DFT results

Pb2MgSnTe4 [R3m, No. 160] by HSE06 -> calculated band gap E_g 0.71 eV
YInS3 [Cm, No. 8] by rVV10 -> calculated band gap E_g 0.86 eV
CaAu4P2 [R-3m, No. 166] by LDA -> calculated band gap E_g 0.00 eV
Ba2SrSiCl2 [Immm, No. 71] by MN12-SX (remark: doubtful: the gap is so narrow that the bands may be crossed or inverted) -> calculated band gap E_g 0.08 eV
Hf4InC2Se [P-6m2, No. 187] by HISS+SOC -> calculated band gap E_g 0.00 eV
GaAl3P2Bi2 [R3m, No. 160], +1.5% (0001) biaxial strain by HSE06 -> calculated band gap E_g 0.00 eV
Ni3Ag [C2/m, No. 12] by HSE06 (remark: doubtful: the cell isn't fully relaxed) -> calculated band gap E_g 0.00 eV
NaMgLaAg [F-43m, No. 216] by r2SCAN -> calculated band gap E_g 0.00 eV